Calculated properties

Within r2SCAN+rVV10, In2Ca3As4(110) (space group Pnnm, No. 58) (As-terminated, with In, Ca and As beneath) is found to have a calculated surface bandgap Eg of 0.66 eV.

Within r2SCAN+rVV10, NiPS3(011) (space group C2/m, No. 12) (S-terminated, with S, NiP and S beneath) is found to have a calculated surface bandgap Eg of 0.89 eV.

Within r²SCAN, InCuSr2O3S(101) (space group P4/nmm, No. 129) (O-terminated, with In beneath) is found to have a calculated surface bandgap Eg of 0.36 eV.

Within r²SCAN, CuY3O6(1-10) (space group P-1, No. 2) (O-terminated, with O and O beneath) is found to have a calculated surface bandgap Eg of 0.93 eV.